{"formula": "Nb5Ni", "sg": "Cmmm, orthorhombic", "case": "(001) plane strained biaxially by +1%", "xc": "r2SCAN meta-GGA", "D(E) averaged from about 0.2 eV below to about 0.2 eV above E_F [states/eV per atom]": 0.972, "strain energy per atom [meV per atom]": 2.941, "mean in-plane stress (negative in compression) [GPa]": 2.596}
{"formula": "Ti2TaS5Se", "sg": "P3m1, trigonal", "case": "P = 3 GPa", "xc": "HSE06+D3(BJ)", "D(E) averaged from about 0.2 eV below to about 0.2 eV above E_F [states/eV per atom]": 0.228}
{"formula": "Ta3W", "sg": "Fm-3m", "case": "on the lattice of V3W", "xc": "DFT (PBEsol)", "D(E) averaged from about 0.2 eV below to about 0.2 eV above E_F [states/eV per atom]": 0.744, "avg. Fermi velocity v_F [10⁵ m/s]": 8.156, "ħω_p (directional average) [eV]": 10.89, "orientationally averaged ρλ figure of merit [10⁻¹⁶ Ω m²]": 4.173}
{"formula": "PtSe", "sg": "R3m, rhombohedral", "case": "(0001) plane strained biaxially by +2%", "xc": "MS-B86bl", "D(E) averaged from about 0.2 eV below to about 0.2 eV above E_F [states/eV per atom]": 0.483}
{"formula": "HgCd2Sn2Te5", "sg": "Imm2", "case": "on the lattice of HgPb2Sn2Te5", "xc": "DFT-LDA", "D(E) averaged from about 0.2 eV below to about 0.2 eV above E_F [states/eV per atom]": 0.290}
{"formula": "B2 RhAl", "sg": "Pm-3m, cubic", "case": "(110) plane strained biaxially by -3%", "xc": "GW (G0W0 from PBEsol)", "D(E) averaged from about 0.2 eV below to about 0.2 eV above E_F [states/eV per atom]": 0.239, "avg. Fermi velocity v_F [10⁵ m/s]": 5.541}
{"formula": "ZrNb3C3", "sg": "R3m, rhombohedral", "xc": "N12", "remark": "doubtful: the average over energy may be far from the value at the Fermi level itself, and can even change the other way", "D(E) averaged from about 0.2 eV below to about 0.2 eV above E_F [states/eV per atom]": 0.644}
{"formula": "SrAu2Ge2", "sg": "I4/mmm", "xc": "r2SCAN meta-GGA", "D(E) averaged from about 0.2 eV below to about 0.2 eV above E_F [states/eV per atom]": 0.434, "ħω_p (directional average) [eV]": 6.227, "basal-plane Drude plasma energy ħω_p [eV]": 7.014, "orientationally averaged ρλ figure of merit [10⁻¹⁶ Ω m²]": 11.83, "ab-plane ρ × λ [10⁻¹⁶ Ω m²]": 9.379, "product of resistivity and electron mean free path along the c direction [10⁻¹⁶ Ω m²]": 24.84}